Computed values

Crystal; Symmetry; Functional; Magnetization M [μ_B/atom]
Na4SrPd; Cmcm; r²SCAN; 0.00